DFT results

We ran r2SCAN+rVV10 on the reaction C7H18NSi* + H2O → SiMe3(NEt2) + OH* at a full inhibitor layer of (diethylamino)trimethylsilane (bound by SiMe3(NEt2) → SiC7H18N* + ½ H2; 1.9 per nm²) on bare Ru(0001) (1.57 nm² cell) (remark: this method missed its lab check on layers' densities and losses) and found that its TS energy relative to separated reactants is 0.52 eV and its ΔE_rxn (separated reactants → adsorbed products) is -0.51 eV. We ran transition-state theory on r2SCAN+rVV10 on the reaction Ru(cymene)(chd) → Ru(chd)* + cymene* (Ru(cymene)(chd) = (1,3-cyclohexadiene)(p-cymene)ruthenium) at a full inhibitor layer of butanethiol (bound by BuSH → C4H9S* + ½ H2; 5.6 per nm²), less one molecule per cell, on clean TiN (100) facet (A = 1.78 nm², P = 10 Pa) (remark: not checked against measurements; a surface atom is drawn up, over an unknown barrier; from a constrained structure, not a true saddle; its electronic state is in doubt; the reference layer relaxed to a lower form; with estimated vibrations) and found that its lg(A/s⁻¹) for the forward reaction of the adsorbed reactant, T = 250 °C is 12.6 and its decadic logarithm of the rate coefficient in s⁻¹ for reaction out of the adsorbed state at 250 °C is -50.8. We ran transition-state theory on rev-vdW-DF2//r2SCAN+rVV10 on the reaction Ru(EtCp)2 → C14H17Ru* + H* (by C-H scission; Ru(EtCp)2 = bis(ethylcyclopentadienyl)ruthenium) at a full inhibitor layer of aniline (bound by aniline → C6H6N* + ½ H2; 3.0 per nm²) on bare Rh(111) (0.99 nm² cell, gas at 10 Pa) (remark: not checked against measurements; assumes that the H is carried off; crowded by its periodic images; its electronic state is in doubt; r2SCAN+rVV10's magnetism here may be an artefact; with estimated vibrations) and found that its lg(r_net / s⁻¹) per site, competing pathways excluded, T = 150 °C is -10.4, its lg(r_net / s⁻¹) per site, competing pathways excluded, T = 250 °C is -8.7 and its lg(r_net / s⁻¹) per site, competing pathways excluded, T = 350 °C is -7.5. When the reaction Ru(acac)(CO)2* + H2 → RuH(CO)2* + Hacac on amorphous MoO3 with 4.1 OH per nm² (a model of molybdenum's native oxide), carrying the product of O-H* + Ru(acac)2(CO)2 → O-Ru(acac)(CO)2* + Hacac (1.46 nm² cell, gas at 10 Pa) is calculated with transition-state theory on optB88-vdW//r2SCAN+rVV10 (remark: not checked against measurements; a lower path may exist; one patch of a glass that a learned potential made; the precursor's own reaction is doubtful), the lg(r_net / s⁻¹) per site, competing pathways excluded, T = 150 °C is -18.1, the lg(r_net / s⁻¹) per site, competing pathways excluded, T = 250 °C is -13.8, the lg(r_net / s⁻¹) per site, competing pathways excluded, T = 350 °C is -10.9 and the lg(r_net / s⁻¹) per site, competing pathways excluded, T = 450 °C is -8.8. When the reaction [C4H9S]* + Zr(NMe2)4 → NMe2* + [C4H9S]Zr(NMe2)3 (Zr(NMe2)4 = tetrakis(dimethylamido)zirconium) at a full inhibitor layer of butanethiol (bound by BuSH + OH* → C4H9S* + H2O; 3.0 per nm²), less one molecule per cell, on hydroxylated monoclinic ZrO2 (-111) surface with a bridging OH density of 4.5 nm⁻² (supercell area of 1.33 nm²) is calculated with HSE06-D3(BJ)//r2SCAN+rVV10 (remark: not checked against measurements), the overall energy change of reaction from isolated reactants to isolated products is 0.60 eV. We ran rev-vdW-DF2//r2SCAN+rVV10 on the reaction C11H26NSi* + H2O → C11H27NOSi + H* at a full inhibitor layer of (dimethylamino)dimethyl(octyl)silane (bound by SiMe2(nOct)(NMe2) → SiC11H26N* + CH3*; 1.3 per nm²) on bare W(110) (1.48 nm² cell) (remark: r2SCAN+rVV10 missed its lab check on layers' densities and losses; the reference surface relaxed to a lower form) and found that its ΔE_rxn (separated reactants → adsorbed products) is -0.83 eV, its overall energy change of reaction from isolated reactants to isolated products is 0.98 eV and its byproduct desorption energy, E_des is 1.81 eV. When the reaction MoOCl4 → MoOCl3* + Cl* on bare cubic TaN(100), distorted (1.54 nm² cell) is calculated with r2SCAN+rVV10 (remark: not checked against measurements; a structure isn't fully relaxed; other bonds change too; the ideal slab's distortion is peculiar to this cell), the reaction energy before product desorption, relative to the separated reactants, with the surface annealed is -8.28 eV. We ran transition-state theory on r2SCAN+rVV10 on H2 adsorbed on β-Si3N4(0001) with 6.0 OH and 6.0 NH per nm², carrying the product of O-H* + Ru(EtCp)(NC4H4) → O-Ru(EtCp)* + pyrrole (A = 1.50 nm², P = 10 Pa) (remark: not checked against measurements; the slab has a lower form) and found that its log10(θ) at adsorption-desorption equilibrium for the intact molecule, 250 °C, reactions ignored is -5.0. We ran transition-state theory on HSE06-D3(BJ)//r2SCAN+rVV10 on the reaction O-H* + HfCl4 → O-HfCl3* + HCl on Si-OH/Ge-H-terminated Si0.5Ge0.5(100), every dimer having OH on its Si and H on its Ge, on alternate sides of the row (A = 1.22 nm², P = 10 Pa) (remark: r2SCAN+rVV10 missed its lab check on sticking probabilities; one random arrangement of the alloy) and found that its lg(r_net / s⁻¹) per site, competing pathways excluded, T = 150 °C is 4.1, its lg(r_net / s⁻¹) per site, competing pathways excluded, T = 250 °C is 4.1, its lg(r_net / s⁻¹) per site, competing pathways excluded, T = 350 °C is 4.0 and its lg(r_net / s⁻¹) per site, competing pathways excluded, T = 450 °C is 3.7. We ran transition-state theory on optB88-vdW//r2SCAN+rVV10 on the reaction Hf(OiPr)4 → HfC12H28O4(H)* (in which the surface's Si-H bond parts, with what it took from the surface in brackets; Hf(OiPr)4 = tetraisopropoxohafnium) on H-passivated Si(100)-2×1 with each dimer atom bonded to one H (A = 2.36 nm², P = 10 Pa) (remark: r2SCAN+rVV10 missed its lab check on sticking probabilities; other bonds change too; the product can fall back, so it assumes a further step that takes 1 s; with estimated vibrations) and found that its lg(r_net / s⁻¹) per site, competing pathways excluded, T = 150 °C is -8.6, its lg(r_net / s⁻¹) per site, competing pathways excluded, T = 250 °C is -10.2, its lg(r_net / s⁻¹) per site, competing pathways excluded, T = 350 °C is -11.3 and its lg(r_net / s⁻¹) per site, competing pathways excluded, T = 450 °C is -12.0. We ran transition-state theory on ωB97M-V//r2SCAN+rVV10 on the reaction O-H* + Hf(NMe2)4 → O-Hf(NMe2)3* + HNMe2 (Hf(NMe2)4 = tetrakis(dimethylamido)hafnium) at a full inhibitor layer of (dimethylamino)dimethyl(octyl)silane (bound by SiMe2(nOct)(NMe2) + H* → SiC10H23* + C2H7N; 2.8 per nm²) on amorphous SiO2 with 4.1 OH/nm² (A = 1.45 nm², P = 10 Pa) (remark: not checked against measurements; a higher saddle may lie on the way; an unconfirmed saddle; one patch of a glass that a learned potential made; the separated products may be too high; the slab has a lower form; with estimated vibrations) and found that its lg(r_net / s⁻¹) per site, competing pathways excluded, T = 150 °C is -21.7, its lg(r_net / s⁻¹) per site, competing pathways excluded, T = 250 °C is -18.6 and its lg(r_net / s⁻¹) per site, competing pathways excluded, T = 350 °C is -16.4. When the reaction [C4H9S]* + Hf(NMe2)4 → NMe2* + [C4H9S]Hf(NMe2)3 (Hf(NMe2)4 = tetrakis(dimethylamido)hafnium) at a full inhibitor layer of butanethiol (bound by BuSH → C4H9S* + ½ H2; 5.0 per nm²), less one molecule per cell, on Mo(110)-(2×1)-O (0.5 ML, threefold hollow sites) (supercell area of 1.82 nm²) is calculated with optB88-vdW//r2SCAN+rVV10 (remark: not checked against measurements; a higher saddle may lie on the way; an inhibitor lifts off the surface, over an unknown barrier; from a constrained structure, not a true saddle; the reference layer relaxed to a lower form), the TS energy relative to separated reactants is 2.21 eV and the energy barrier with respect to the adsorbed state is 3.15 eV. When the reaction Hf(NMe2)4 → C8H23HfN4* + H* (by C-H scission; Hf(NMe2)4 = tetrakis(dimethylamido)hafnium) at a full inhibitor layer of 3-hexyne (bound by hexyne → C6H9* + H*; 2.6 per nm²) on bare C54-phase TiSi2(001) (A = 1.57 nm², P = 10 Pa) is calculated with transition-state theory on r2SCAN+rVV10 (remark: not checked against measurements; a product has no bond to the surface, and might desorb; assumes that the H is carried off; the slab has a lower form; with estimated vibrations), the lg(r_net / s⁻¹) per site, competing pathways excluded, T = 150 °C is -19.4, the lg(r_net / s⁻¹) per site, competing pathways excluded, T = 250 °C is -17.1 and the lg(r_net / s⁻¹) per site, competing pathways excluded, T = 350 °C is -15.5. When the reaction HfCp(NMe2)3 → Hf(C5H5)(NMe2)2* + NMe2* (HfCp(NMe2)3 = (cyclopentadienyl)tris(dimethylamido)hafnium) at a full inhibitor layer of octylphosphonic acid (bound by OctPO3H2 → PC8H18O3* + ½ H2; 5.4 per nm²), less one molecule per cell, on bare (111) face of copper (A = 1.48 nm², P = 10 Pa) is calculated with transition-state theory on optB88-vdW//r2SCAN+rVV10 (remark: not checked against measurements; a surface atom is drawn up, over an unknown barrier; from a constrained structure, not a true saddle; the inhibitors move aside, over an unknown barrier; the reference layer relaxed to a lower form; with estimated vibrations), the decadic logarithm of the rate coefficient in s⁻¹ for reaction out of the adsorbed state at 250 °C is -33.5. When the reaction F* + HfCl4 → Cl* + HfFCl3 at a full inhibitor layer of aniline (bound by aniline → aniline*; 0.9 per nm²) on F-terminated amorphous Al2O3 (7.2 F nm⁻²) (supercell area of 1.11 nm²) is calculated with optB88-vdW//r2SCAN+rVV10 (remark: not checked against measurements; in the adsorbed product the ligand only bridges to the surface; one patch of a glass that a learned potential made; the slab has a lower form), the ΔE_rxn (separated reactants → adsorbed products) is -1.29 eV. We ran transition-state theory on rev-vdW-DF2//r2SCAN+rVV10 on the reaction [C6H5N]H* + Ru(EtCp)2 → [C6H5N]Ru(EtCp)* + EtCpH (Ru(EtCp)2 = bis(ethylcyclopentadienyl)ruthenium) at a full inhibitor layer of aniline (bound by aniline → C6H6N* + H*; 1.7 per nm²) on bare a-HfO2 (A = 1.19 nm², P = 10 Pa) (remark: not checked against measurements; one patch of a glass that a learned potential made; with estimated vibrations) and found that its decadic logarithm of the reverse reaction rate constant, k in s⁻¹, at 250 °C is 4.4 and its log10 of the probability of reaction per gas-surface collision at 250 °C is -28.0. When the reaction Ge-H* + MoCl5 → Ge-MoCl4* + HCl on Ge(100)-(2×1), with one H on each dimer atom (1.28 nm² cell, gas at 10 Pa) is calculated with transition-state theory on optB88-vdW//r2SCAN+rVV10 (remark: not checked against measurements), the −kB d ln k_des/d(1/T) of the gaseous product at 250 °C is 0.17 eV and the base-10 logarithm of the product desorption rate constant in s⁻¹ at 250 °C is 12.9. When the reaction Ru(EtCp)(NC4H4) → C11H12NRu* + H* (by C-H scission; Ru(EtCp)(NC4H4) = (ethylcyclopentadienyl)(pyrrolyl)ruthenium) on bare (111) face of platinum (supercell area of 1.07 nm²) is calculated with r2SCAN+rVV10 (remark: not checked against measurements; its electronic state is in doubt), the reaction energy before product desorption, relative to the separated reactants, with the surface annealed is -3.06 eV. When H2 adsorbed on AlN(0001) terminated by 75% Al-NH2 and 25% Al-NH3, following the surface step N-H(s) + MoO2Br2 → N-MoO2Br(s) + HBr (supercell area of 1.00 nm²) is calculated with transition-state theory on rev-vdW-DF2//r2SCAN+rVV10 (remark: not checked against measurements; the polar slab has an unscreened field; the precursor's own reaction is doubtful), the log10 of the rate constant for non-dissociative desorption in s⁻¹ at 150 °C is 12.7, the log10 of the rate constant for non-dissociative desorption in s⁻¹ at 250 °C is 12.7, the log10 of the rate constant for non-dissociative desorption in s⁻¹ at 350 °C is 12.7 and the log10 of the rate constant for non-dissociative desorption in s⁻¹ at 450 °C is 12.7.